Calculated properties

formula, space group, system, functional, remark, result
zinc substituting for silicon near the interface of amorphous SiO2 on amorphous InGaZnO4, -, "2.1 Å into the amorphous SiO2 from interface 2, at a site bonded to 4 O", DFT-HSE06, one site in one model; shallow levels aren't counted; includes a wider rearrangement of the stack, "q(EF = E_VBM), a-InGaZnO4 0.00 e; stable defect charge for the Fermi level at the bottom of the conduction band of amorphous InGaZnO4 -2 e"
"In2O3(111) (bixbyite, hydroxylated, bridging OH: 3.4 nm⁻²)", -, "Hf atom (in C12H33HfN4; bonded to 4 N, and to O of the surface) of reacted Hf(NEtMe)4 (turned into C12H33HfN4 (with H from the slab, on O)), coverage 0.56 per nm²", HSE06 ΔSCF on r2SCAN+rVV10 geometries, not checked against measurements; other products may be lower; less sure for a transition metal in a compound, Hf 4f7/2 XPS chemical shift vs. Hf bonded to 4 N in TEMAHf vapor 0.27 eV
amorphous InGaZnO_x (In/Ga/Zn molar ratio 2/3/1), -, "In atom (bonded to 5 O; 3.59 Å from the defect) at interstitial H (charge -1; as H on metal; nearest metals Zn at 1.7 Å, Zn at 2.0 Å, In at 2.4 Å, In at 2.8 Å and Ga at 3.6 Å)", DFT-r2SCAN, "such values missed their lab check, which had only other elements; a learned potential made the glass; usually not the lowest form at this charge; includes a lasting rearrangement of the glass", ¹¹⁵In NQCC (C_Q) 200 MHz; asymmetry ηQ of the quadrupole coupling tensor 0.78
alpha-quartz SiO2, P3221, "Ge on Si's site next to Hf on Si's site, charge -1, spin 1/2, about C1 symmetry, nucleus: O with 1 Si at 1.59 Å and 1 Ge at 1.83 Å, 1.83 Å from the atom with the most spin", r2SCAN on HSE06 geometries, "a lower, rearranged state exists; in a test radical the isotropic part was over 25% off the all-electron value", a_iso(¹⁷O) -144 MHz; anisotropic ¹⁷O hyperfine coupling constant b (A∥ = a + 2b) -20.8 MHz
wurtzite AlN, P6_3mc, "N_{i}-N_{i} pair, charge -1, spin 1/2, about C1 symmetry, nucleus: N with 4 Al at 1.84 to 2.00 Å, 2.32 Å from the atom with the most spin", DFT-HSE06, -, isotropic ¹⁴N hfcc 26.4 MHz; axial part b of the ¹⁴N hyperfine interaction (A∥ = a_iso + 2b) 5.24 MHz; ¹⁴N nuclear quadrupole coupling constant 0.60 MHz; asymmetry of the EFG tensor 0.75; N↑ − N↓ in the atom's Voronoi cell 0.101 electrons; s-projected spin magnetization within the atom's PAW sphere 0.010 electrons
Ge(111) surface with each topmost Ge atom bonded to one H atom, -, "etch step (*Ge)2Ge(OH)2 + HF(g) → (*Ge)GeF(OH)2 + *GeH (HF breaking the Ge-Ge back bond; once the site has reacted with 1 H2O), 1.25 nm² cell", r2SCAN+rVV10, -, "Δμz per cell (TS − initial surface, z pointing out of the surface) -0.05 e Å; Hirshfeld charge of the reacting F in the TS -0.14 e; Hirshfeld charge of the reacting H in the TS 0.04 e; change in outward dipole moment per cell from the initial surface to the adsorbed products 0.05 e Å"
amorphous InGaZnO_x (In/Ga/Zn molar ratio 1/2/1), -, "O atom (bonded to 2 Ga and 2 Zn; 3.07 Å from the defect) at interstitial H (charge +1; as a hydroxyl; nearest metals Ga at 2.4 Å, Ga at 2.4 Å, Zn at 2.6 Å, Zn at 2.7 Å and In at 2.8 Å)", HSE06 on r2SCAN geometries, such values missed their lab check; a learned potential made the glass, ¹⁷O quadrupolar coupling constant C_Q -3.14 MHz
m-HfO2, -, "Nb_{Hf}-F_{i} pair, in its lowest form at each charge", DFT-HSE06, not checked against measurements, (0/+1) donor level above the valence band 1.01 eV; pressure derivative of the (+1/0) level position above the valence-band maximum 15 meV/GPa; pressure coefficient of the energy separation from the (+1/0) level up to the CBM -15 meV/GPa
amorphous InGaZnO_x (In/Ga/Zn molar ratio 1/3/2), -, "O atom (bonded to 2 In, 1 Ga and 1 Zn; 3.42 Å from the defect) at interstitial H (charge -1; as a hydroxyl; nearest metals Ga at 2.3 Å, Zn at 2.4 Å, Zn at 2.7 Å, In at 2.8 Å and Ga at 2.8 Å)", DFT-r2SCAN, "not checked against measurements; a learned potential made the glass; metals trap two of the electrons, and in HSE06 such forms are almost never as stable as charge +1; includes a lasting rearrangement of the glass; without the cell's charged background, about 0.2 eV higher per unit of positive charge; with the core hole its sign may differ", "initial-state chemical shift of the O 1s binding energy from its mean in the defect-free film 0.25 eV; ΔEB(O 1s, initial state) with respect to the same site in the defect-free cell 0.44 eV"
amorphous In-Zn mixed oxide with a molar In-to-Zn ratio of 1:3, -, "Zn atom (bonded to 4 O; 3.22 Å from the defect) at an O vacancy (charge +2; the missing O was bonded to 2 In and 2 Zn; nearest metals Zn at 2.1 Å, Zn at 2.5 Å, In at 2.5 Å, Zn at 2.9 Å and In at 2.9 Å)", HSE06 on r2SCAN geometries, such values missed their lab check; a learned potential made the glass; includes a lasting rearrangement of the glass, ⁶⁷Zn NMR quadrupolar coupling parameter C_Q -16.3 MHz
reaction Si3H8* → SiH3SiH2SiH2* + H* on Si-terminated IrSi(011) (axes b < a < c) precovered with 8.9 Cl per nm², -, 1.57 nm² cell, optB88-vdW//rev-vdW-DF2, not checked against measurements, ΔE_rxn (species adsorbed separately) -0.91 eV
zincblende ZnS, F-43m, Re_{Zn}, DD-RSH-CAM, -, "ZPL position for electron capture by a center of charge +2 3.05 eV; dFC (electron capture, initial charge state +2) 0.31 eV; average phonon energy ⟨ħω⟩ for electron trapping at a defect of charge +2 34 meV; Huang–Rhys factor S (lower bound, electron capture, q = +2) 9.3; classical NMP barrier (e⁻ capture, initial charge state +2) 6.03 eV; vertical emission energy for radiative electron capture by the +2 state 2.74 eV"
"bare CoSi2(111), ending in a Si-Co-Si trilayer", -, "ordered monolayer of the carboxylic acid C7H6O2 (R-COOH → RCOO* + ½ H2, R = phenyl), 4.1 molecules per nm², 2 per cell", r2SCAN+rVV10 on rev-vdW-DF2 geometries, this kind of calculation missed its lab check; such changes were mostly too negative, work function change upon coating -2.86 eV
adsorbed Ni monomer at a type-B step (triangular microfacet) on Mg(0001), -, -, DFT-PBEsol, "the same calculation in r2SCAN+rVV10 missed its lab check on metal adatoms; the adatom is metastable, as it's lower once it enters or rearranges the surface", "ΔE_ads at the bottom of the step, from the free atom (negative for exothermic adsorption) -4.571 eV"
amorphous In-Ga mixed oxide with a molar In-to-Ga ratio of 1:5, -, "Ga atom (bonded to 5 O at 1.83 to 2.31 Å), defect-free, quenched sample 7", HSE06 on r2SCAN geometries, "such values missed their lab check; a learned potential made the glass; the sign means little, as η is near 1", ⁷¹Ga C_Q -11.2 MHz
reaction MoCp2* → Mo(Cp)* + (Cp)* on Si-terminated hexagonal MoSi2(10-11), -, -, rev-vdW-DF2, -, breaking Mo-C bond distance at the TS 3.27 Å; TS imaginary mode frequency with a frozen slab (absolute value) 87 1/cm; q_Bader(ads) at the TS -0.38 e; zero-point energy correction to the forward activation energy -0.02 eV
hydroxylated α-Al2O3(0001) slab carrying 15.3 bridging OH groups per square nanometre, -, "reaction O-H* + Al(iBu)3 → O-Al(iBu)2* + isobutane (first ligand exchange), 1.37 nm² cell", rev-vdW-DF2//r2SCAN+rVV10, r2SCAN+rVV10 missed its lab check on barriers, barrier height ΔE‡ referenced to the adsorbed reactant state 0.78 eV; energy of the activated complex with the isolated reactants taken as zero -0.81 eV; ΔE‡_rev (adsorbed products → TS) 2.30 eV; overall energy barrier including desorption (largest rise from any state to a subsequent one) 0.78 eV
zincblende Si0.5Ge0.5, F-43m, "Co_{i}, an ordered alloy, charge 0, spin 3/2, about Td symmetry, nucleus: Si with 4 Ge at 2.40 Å, 7.21 Å from the atom with the most spin, mean of 4 alike", DFT-HSE06, the isotropic part lacks core polarization, eigenvalue of A(²⁹Si) closest to zero -3.13 MHz; ²⁹Si hyperfine parameter A2 (principal values ordered by magnitude) -3.13 MHz; ²⁹Si principal hyperfine coupling constant of largest magnitude -3.30 MHz
an O vacancy near the interface of amorphous La2O3 on amorphous HfO2, -, "1.3 Å into the amorphous HfO2 from interface 1, at a site bonded to 3 Hf + 1 La", DFT-HSE06, one site in one model; a metastable level; the glass itself may hold the carrier; the defect moves or rebonds away from this site; a nearby site is lower; a lower state of another sort isn't counted; includes a wider rearrangement of the stack; a lower structure may be missing; this method missed its lab check; includes rebonding, "vertical transition level relative to the a-La2O3 valence band maximum, q = +1 → +2 1.96 eV; mass-weighted distortion ΔQ (+2/+1) 23.1 amu^½ Å"
molecular O2 at an interstitial site in a-Ga-Zn-O (Ga:Zn atomic ratio 1:2), -, "at a site beside a void where it rests at charge 0 as a triplet O2 molecule, with O bonded to Zn at 2.46 Å, and O bonded to Zn at 2.36 Å", DD-PBE0, "a learned potential made the glass; not checked against measurements, and a related check on crystals missed; one site in one model", correlation energy U including structural relaxation 0.55 eV
gas-phase dissociative ionization e⁻ + AsMe2(OtBu) → AsMe(OtBu)⁺ + CH3 + 2 e⁻, -, -, CCSD(T)//ωB97X-D3(BJ), not checked against measurements, thermochemical onset at 0 K 9.70 eV
cubic Mo, Im-3m, "[010]-oriented step edge on the (100) face, unreconstructed, one layer high, from the vicinal (901) surface with terraces 14.1 Å wide", DFT-PBEsol, the same calculation in r2SCAN+rVV10 missed its lab check; not converged with the slab's thickness or the k-mesh, step energy per repeat unit along the edge 22 meV; E_step per unit length 7.2 meV/Å
orthorhombic TiSi2, Cmcm, "interstitial iodine (I_{i}) diffusion, at rest I takes a site of Si and pushes that atom out, in the fastest direction, along [001], under 1 bar each of HI and H2, as if the solution stayed dilute and no compound formed", RPBE + harmonic transition-state theory on rescaled r2SCAN geometries and vibrations, "not checked against measurements; the lowest interstitial has a host atom off its site, which may take a high barrier to reach; the small cell strains the interstitial, raising its energy; the small cell strains the saddle, raising its energy; a lower path may have been missed; reaching this path from the most stable site may cost more", log10 permeability in atoms/(m·s) at 100 °C -128.0; log10 permeability in atoms/(m·s) at 400 °C -63.7; log10 permeability in atoms/(m·s) at 800 °C -33.7
amorphous InGaZnO_x (In/Ga/Zn molar ratio 4/1/1), -, metal atom (of those within 4 Å) whose 1s level changes most at interstitial H (charge +1), HSE06 on r2SCAN geometries, such values missed their lab check; a learned potential made the glass; some sites aren't minima in HSE06; some sites include a lasting rearrangement of the glass, average magnitude of C_Q(⁷¹Ga) over 4 such Ga sites 23.1 MHz; smallest magnitude of the ⁷¹Ga quadrupole coupling constant C_Q over 4 sites where the metal is Ga 18.1 MHz; highest gallium-71 quadrupolar coupling magnitude C_Q across 4 sites where the atom is gallium 28.5 MHz; standard deviation (1σ) of the magnitude of the ⁷¹Ga quadrupolar coupling constant C_Q over 4 sites where that atom is Ga 4.5 MHz